W3SnS8 (Imm2) by r²SCAN+D3(BJ)-ATM → formation enthalpy -0.6 eV/atom
TiSn<sub>4</sub>S<sub>8</sub>Se<sub>2</sub> (P3m1) by DFT-r2SCAN (remark: doubtful: it includes the strain energy of another functional's geometry) → formation enthalpy -0.6 eV/atom